Calculated properties

Task: estimate the LDA result for C4 F6 in R-3m (at 3 GPa).
Answer: volume 10.4 Å³/atom

Task: estimate the r2SCAN result for NiZn2Al in P63/mmc.
Answer: volume 13.6 Å³/atom

Task: estimate the HSE06 result for tetragonal strontium hafnium oxide (+0.75% uniaxial strain along [110]).
Answer: volume 13.6 Å³/atom

Task: estimate the PBEsol result for Ag1 Ni8 Sn3 in P-6m2.
Answer: volume 13.2 Å³/atom